amorphous SiO2 with a surface OH density of 4.1 nm⁻², band of the bend of OH bonded to Si (mixed with the motion of the slab's own bonds; Si-O stretch of OH bonded to Si; the 2nd highest in wavenumber of 3 such; one mode per cell) at the reacting site before the step O-H* + Hf(NEtMe)4 → O-Hf(NEtMe)3* + HNEtMe, computational cell 1.5 nm² in area / rev-vdW-DF2 (remark: such values missed their lab check in r2SCAN+rVV10; one small patch, and a learned potential made the glass; less sure, as it couples to atoms that were held) / vibrational frequency in the harmonic approximation 851 cm-1